Simulation summary

## tetragonal Zr4FeCu3 [P4/mmm, #123], neutral iron vacancy (V_Fe), calculated in a cell of 32 atoms
GGA-PBEsol results
density of states N(E) averaged over approximately EF ± 0.4 eV: 1.015 states/eV per atom
degree of spin polarisation around EF: 1.73 %
total magnetization of the cell: 0.577 μB
maximum spin magnetic moment on a single atom: 0.875 μB

## tetragonal NbIr [P4/mmm, #123], rhenium incorporated on the iridium sublattice (Re_Ir), site fraction 1/16
r²SCAN results
density of states N(E) averaged over approximately EF ± 0.4 eV: 0.824 states/eV per atom

## CdSe [Fm-3m], Bi substituting for Cd, 1 in 16
GGA-PBEsol results
density of states N(E) averaged over approximately EF ± 0.4 eV: 0.087 states/eV per atom

## La5Ge2Sb [Fmmm]
r²SCAN results
density of states N(E) averaged over approximately EF ± 0.4 eV: 1.094 states/eV per atom

## tetragonal La2ScPt3Si4 [P-4m2, #115], neutral scandium on the platinum site (Sc_Pt) (4-fold site), calculated in a cell of 30 atoms
HSE results
density of states N(E) averaged over approximately EF ± 0.4 eV: 0.280 states/eV per atom

## cubic UNi4Zn [F-43m, #216], copper incorporated on the zinc sublattice (Cu_Zn), site fraction 1/4
HISS results
density of states N(E) averaged over approximately EF ± 0.4 eV: 0.624 states/eV per atom

## Ca3Cu2Mn2As4 [P-3m1], Ge substituting for As (3-fold site), 1 in 12
GGA-PBEsol results
density of states N(E) averaged over approximately EF ± 0.4 eV: 0.307 states/eV per atom
total magnetization of the cell: 0.016 μB
maximum spin magnetic moment on a single atom: 3.441 μB

## orthorhombic VRuCoPt [Pmmm, #47], neutral platinum vacancy (Vac_Pt), calculated in a cell of 32 atoms
GGA-PBEsol results
density of states N(E) averaged over approximately EF ± 0.4 eV: 0.936 states/eV per atom

## trigonal Ta6GeSe11 [P3, #143], dopants on mutually distant sites
HSE06+D3(BJ) results
density of states N(E) averaged over approximately EF ± 0.4 eV: 0.516 states/eV per atom

## AlB2-type vanadium diboride, tellurium incorporated on the boron sublattice (Te_B), 2.08% Te doping
mBEEF results
density of states N(E) averaged over approximately EF ± 0.4 eV: 0.423 states/eV per atom

## TiMoAlN [P-3m1], O substituting for N (next to 6 Mo), 1 in 8
HSE results
density of states N(E) averaged over approximately EF ± 0.4 eV: 0.329 states/eV per atom

## Ti5Au2Al [I4/mmm], neutral Al-on-Ti antisite (next to 2 Al, 4 Au and 6 Ti), 32-atom cell
GGA-PBEsol results
density of states N(E) averaged over approximately EF ± 0.4 eV: 1.019 states/eV per atom